{"compound": "K2Ti7Mn2O19", "space_group": "C2/m", "method": "PBE+U", "volume [Å^3/atom]": 12.2}
{"compound": "CdO", "system": "freestanding sheet", "method": "GGA-PBE", "cell length a [Å]": 4.479, "average distance from each atom to its closest neighbor [Å]": 2.243, "vertical distance between the top and bottom atoms [Å]": 0.231, "minimum distance from Cd to its nearest neighbors [Å]": 2.243, "longest Cd bond length in the first coordination shell [Å]": 2.243}
{"compound": "ScInGa2O6", "space_group": "P-3m1", "method": "GGA-PBEsol", "remark": "without LO-TO splitting", "top zone-centre optical mode [1/cm]": 664}
{"compound": "TlFeO3", "space_group": "R-3c", "system": "(10-10)-plane biaxial strain: -3%", "method": "MACE-MPA-0 (machine-learned potential)", "strain energy Es [meV per atom]": 2.670, "mean biaxial stress (tension positive) [GPa]": -3.841}
{"compound": "CuFeMn2O6", "space_group": "R3", "method": "GGA-PBE", "net magnetic moment μ [μB per atom]": 0.10}
{"compound": "monoclinic WO3", "space_group": "P21/c", "system": "(100)-plane biaxial strain: +2.4%", "method": "GGA-PBEsol", "remark": "doubtful: the result may have an error that comes from the set-up or the analysis", "longest O bond length in the first coordination shell [Å]": 2.053}
{"compound": "Cd2Hg2Se3Te", "space_group": "Pm", "method": "Stillinger-Weber (force field)", "volume [Å^3/atom]": 29.3}
{"compound": "AuAg4", "space_group": "R-3m", "method": "EAM (force field)", "bulk modulus B0 [GPa]": 110}
{"compound": "Sc2InN3", "space_group": "P-3m1", "system": "-1% axial strain in the [0001] direction", "method": "LDA", "strain energy Es [meV per atom]": 1.390, "uniaxial normal stress (compression negative) [GPa]": -3.584}
{"compound": "Zr2SnPtS8", "space_group": "C2/m", "system": "(100)-plane biaxial strain: +1.2%", "method": "GGA-PBE", "longest Sn bond length in the first coordination shell [Å]": 2.681, "lattice strain Δd/d0 of the (100) planes [%]": -1.166}
{"compound": "Ca3PSb", "space_group": "Pmm2", "system": "(010)-plane biaxial strain: -1.5%", "method": "HSE06@PBE", "calculated band gap [eV]": 0.84}
{"compound": "PtAu", "space_group": "P-6m2", "system": "+0.75% biaxial strain in the (0001) plane", "method": "EAM (force field)", "strain energy Es [meV per atom]": 1.496, "mean biaxial stress (tension positive) [GPa]": 1.844}
{"compound": "Zn3In2Si3N8", "space_group": "Pm", "system": "-0.5% axial strain in the [100] direction", "method": "GGA-PBEsol", "cell length a [Å]": 5.624, "length of lattice vector b [Å]": 3.133, "unit-cell parameter c [Å]": 10.48, "crystal density [g cm⁻³]": 5.601, "average distance from each atom to its closest neighbor [Å]": 1.842, "minimum distance from N to its nearest neighbors [Å]": 1.696}
{"compound": "Ag3AuV2O6", "space_group": "Pc", "method": "PBE+U", "heat of formation [eV/atom]": -1.31}
{"compound": "MgZn2O3", "space_group": "Cm", "system": "+1.5% biaxial strain in the (001) plane", "method": "LDA", "strain energy Es [meV per atom]": 2.541, "mean biaxial stress (tension positive) [GPa]": 2.710}
{"compound": "BaTiGa4", "space_group": "P6/mmm", "method": "GGA-PBEsol", "heat of formation [eV/atom]": -0.32}